Simulation summary

formula; space group; method; mixing enthalpy with respect to Fm3̄m SrPo and Fm3̄m SrS [meV/atom]
PoSSr₂; P4/mmm, No. 123; PET-MAD-S 1.6 (machine-learned potential); 145.0